First-principles data

Within ωB97M-V//r2SCAN+rVV10, the reaction Zr* + F* + Hdmae(g) → Zr(dmae)* + HF(g) (dmae = 2-dimethylaminoethoxide) at a top Zr atom (originally bonded to 6 F; already out on the surface, 6.4 Å from its lattice site) on fluorinated m-ZrO2(-111) with 18.0 F/nm² (with surface reconstruction, 1.33 nm² surface cell) (remark: not checked against measurements; the surface has many rebuilt forms, and lower ones may exist; the surface is metastable, as it has a lower form) is found to have a ligand uptake energy (negative = exothermic) of -1.08 eV.

The reaction Mg* + SMe2(g) → Mg(SMe2)* at a top Mg atom (originally bonded to 5 Cl) on (10-14) surface of MgCl2 (simulation cell with a 1.56 nm² cross-section parallel to the surface) was studied in r2SCAN+rVV10 (remark: not checked against measurements), where its ligand uptake energy (negative = exothermic) equals -0.92 eV.

The reaction Hf(tfac)2* + Cl* + Htfac(g) → Hf(tfac)3* + HCl(g) (tfac = trifluoroacetylacetonate) at a top Hf atom (originally bonded to 4 O and 3 Cl) on chlorinated (-111) facet of m-HfO2 carrying 9.2 Cl per square nanometre (simulation cell with a 1.31 nm² cross-section parallel to the surface) was studied in HSE06-D3(BJ)//r2SCAN+rVV10 (remark: not checked against measurements; crowded by its periodic images; includes the strain of a crowded layer; may include a rearrangement of the surface), where its ligand uptake energy (negative = exothermic) equals 0.14 eV.

Within rev-vdW-DF2//r2SCAN+rVV10, the reaction Ba* + pyridine(g) → Ba(py)* (py = pyridine) at a top Ba atom (originally bonded to 7 F) on (111) surface of BaF2 (simulation cell with a 1.48 nm² cross-section parallel to the surface) (remark: not checked against measurements) is found to have a ligand uptake energy (negative = exothermic) of -0.46 eV.

The reaction Al(Me2amd)* + F* + H(Me2amd)(g) → Al(Me2amd)2* + HF(g) (Me2amd = N,N'-dimethylacetamidinate) at a top Al atom (originally bonded to 6 F) on alpha-AlF3 (01-12), 6-fold coordinated site (simulation cell with a 1.92 nm² cross-section parallel to the surface) was studied in r2SCAN+rVV10 (remark: not checked against measurements; a state may be metastable), where its ligand uptake energy (negative = exothermic) equals 1.69 eV.

Within RPBE//r2SCAN+rVV10, the reaction Zr* + F* + H2(g) → ZrH* + HF(g) at a top Zr atom (originally bonded to 6 F) on β-ZrF4 (-111) facet (simulation cell with a 1.80 nm² cross-section parallel to the surface) (remark: not checked against measurements) is found to have a ligand uptake energy (negative = exothermic) of 1.98 eV.

Within r2SCAN+rVV10, the reaction Sn(CF3COO)3* + CF3COOH(g) → Sn(CF3COO)4* + H* (on O) at a top Sn atom (originally bonded to 5 O) on bare rutile SnO2(110) (1.29 nm² cell) (remark: not checked against measurements; a state may be metastable; crowded by its periodic images; sensitive to the slab's thickness) is found to have a ligand uptake energy (negative = exothermic) of -0.54 eV.

Within rev-vdW-DF2//r2SCAN+rVV10, the reaction La(CH3COO)2* + Cl* + CH3COOH(g) → La(CH3COO)3* + HCl(g) at a top La atom (originally bonded to 8 Cl) on LaCl3(10-10) (1.96 nm² cell) (remark: not checked against measurements) is found to have a ligand uptake energy (negative = exothermic) of -0.08 eV.